Calculated properties

Task: estimate the r2SCAN result for PdPtSi (C2/m).
Answer: D_calc 11.86 g/cm^3, energy relative to the most stable decomposition products 32 meV atom⁻¹, cohesion energy 5.52 eV per atom and DOS(EF) 0.30 per eV per atom

Q: What does r2SCAN give for hexagonal Ru₆SiP₂ (P-62m, no. 189)?
A: The enthalpy of formation is -0.40 eV per atom.

Task: estimate the r2SCAN result for Dy3Ni6Al2 (Im-3m).
Answer: enthalpy of formation -0.56 eV per atom

Q: What does PBE give for rhombohedral Pa₃O₄N₂Br (R3m, no. 160) (spin-restricted)?
A: The V/N is 15.4 Å³ per atom.

Q: What does r2SCAN give for rock-salt YSe (Fm-3m)?
A: The γ (most stable face and termination) is 0.47 J/m2 and the work function of the most stable termination of the lowest-energy surface is 2.74 eV.

Q: What does r2SCAN give for Rh2VTe4 (C2/m)?
A: The D_calc is 7.87 g/cm^3, the energy relative to the most stable decomposition products is 21 meV atom⁻¹, the cohesion energy is 4.00 eV per atom and the DOS(EF) is 0.39 per eV per atom.

Q: What does r²SCAN+rVV10 give for the (100) delta-tantalum nitride surface?
A: The WF is 2.95 eV.
In experiments on TaN (phase not stated), the work function is 4.3 eV (film, approximate, gate metal).

Q: What does r²SCAN+rVV10 give for orthorhombic GaTi₂VO₈ (Cmcm, no. 63)?
A: The D_calc is 4.66 g/cm^3, the energy relative to the most stable decomposition products is 30 meV atom⁻¹ and the cohesion energy is 6.23 eV per atom.

Task: estimate the r²SCAN+rVV10 result for the (0001) rhombohedral AgScSe₂ surface (R-3m, no. 166).
Answer: E_vac − E_VBM 4.46 eV

Task: estimate the r2SCAN result for cubic NiIr₃ (Pm-3m, no. 221).
Answer: net magnetization 0.60 μB/atom

Task: estimate the r²SCAN+rVV10 result for orthorhombic ThN₂H₂ (Pnma, no. 62).
Answer: V/N 11.3 Å³ per atom

Q: What does r2SCAN give for rhombohedral Mg₂Ni₃P (R-3m, no. 166)?
A: The net magnetization is 0.00 μB/atom.